Simulation summary

RbBrF (space group I4/mmm) / DFT (PBEsol) / compression modulus 22 GPa
Cu3VSSe3 (space group R3m) / HSE06 hybrid DFT / single-crystal elastic constant C33 56.65 GPa / single-crystal elastic constant C44 24.61 GPa / Voigt-Reuss-Hill Poisson ratio ν_VRH 0.248 / aggregate compressional wave velocity VP 3.606 km/s / polycrystalline transverse sound velocity 2.088 km/s / θD^el 246.0 K
Ga2 Ru2 Sc1 (100) surface (space group P4/mbm), 3.5 Å slab / r2SCAN meta-GGA / DOS within ~0.2 eV of EF 0.551 states/eV per atom
Cl6 Rb2 Se1 (space group Fm3̄m), S incorporated on the Se sublattice, substitution level 1/4 / PET-OMat-S (machine-learned potential) / substitution energy 1.22 eV
Fe3 Pd1 Pt2 (001) surface (space group P2/m), 6.5 Å slab / DFT (PBEsol) / surface energy σ 2.02 J m⁻²
Cd4 S1 Se2 Te1 (100) surface (space group I4̄2m), 9.2 Å slab / r2SCAN meta-GGA (remark: doubtful: the cell's symmetry or starting geometry may have kept it from a lower structure) / electron affinity χ 4.13 eV
niobium oxide arsenate (space group P4/n), Hf incorporated on the Nb sublattice, substitution level 1/4 / r2SCAN meta-GGA / total magnetization of the cell 1 Bohr magnetons / maximum atom-resolved spin moment 0.646 Bohr magnetons
Ca4PBr5 (space group C2/m) / MACE-MPA-0 (machine-learned potential) / formation energy -2.00 eV per atom
Cu1 Ni2 W1 (110) surface (space group P4/mmm), 3.8 Å slab / DFT-LDA / surface energy σ 3.19 J m⁻²
BaCoGa6 (space group P4/mmm), Zn substituting for Ga (next to 5 Ga), 4.17% Zn / r2SCAN meta-GGA / cell parameter a 4.308 Å / unit cell dimension c 8.210 Å / ⟨dNN⟩ (dopant site, 5-fold coordination) 2.613 Å / relative change in volume per atom -0.230 %
Hf2 Te1 (100) surface (space group C2/m), 15.1 Å slab / HSE06 hybrid DFT / DOS within ~0.2 eV of EF 0.432 states/eV per atom
Ag1 F1 Sr1 Te1 (space group P4/nmm), Bi incorporated on the Te sublattice, substitution level 1/8 / r2SCAN meta-GGA / computed widest gap in the density of states around EF 1.314 eV / computed HOMO-LUMO gap 0.000 eV
Ni2 Ti3 W1 (110) surface (space group P4/mmm), 4.4 Å slab / DFT (PBEsol) / WF 4.24 eV
Co2 Cu6 Ni1 Pt1 (space group Pm) / EAM (force field) / compression modulus 149 GPa
strontium metatantalate, thin (010)-oriented layer, with a thickness of about 8 Å, orientation given in the ordered crystal's own axes / HSE06 hybrid DFT / computed bandgap energy 5.31 eV
Sc4CoNi3 (space group P4/mmm), (110) surface, 6.6 Å film / HSE06 hybrid DFT (remark: doubtful) / WF 3.74 eV
RbGaP (space group C2/m), (010) surface, 7.9 Å film / r2SCAN meta-GGA / electron affinity χ 1.60 eV
Bi1 Ge1 Y1 (001) surface (space group Cmcm), 8.3 Å slab / vdW-DF-cx / WF 3.51 eV
As1 Ga8 N2 P3 Sb2 (space group C2) / r2SCAN meta-GGA / formation energy -0.33 eV per atom
Ge3 Si5 Ta2 Ti6 (space group Pm), Zr incorporated on the Ta sublattice (next to 3 Ge, 5 Si, 2 Ta and 2 Ti), substitution level 1/4 / HSE06 hybrid DFT / DOS within ~0.4 eV of EF 0.384 states/eV per atom
C2 In1 S1 Zr4 (112̄0) surface (space group P6̄m2), 6.7 Å slab / DFT (PBEsol) / WF 3.25 eV
Mo2 S2 Se1 Te1 (space group Pm), free-standing 2D crystal, N = 2 layers / r2SCAN+D3(BJ) / mean nearest-neighbour distance 2.471 Å / vertical distance between the top and bottom atoms 10.15 Å / mean layer spacing 6.626 Å
Ca3FeN3 (space group P63/m), neutral Ca interstitial, 28-atom cell, from the pure elements / r2SCAN+rVV10 / formation enthalpy 0.85 eV
Co1 Li35 O36 (space group R3̄m) / PBEsol+DMFT / max. long-lived d moment (PM state) 1.922 Bohr magnetons / maximum short-time (τ = 0) d-shell moment 1.965 Bohr magnetons